Calculated properties

| formula | symmetry | method | calculated Eg (direct) [eV] |
|---|---|---|---|
| Mn2InGaAl2Te6Se2 | Pm | HSE06 | 1.23 |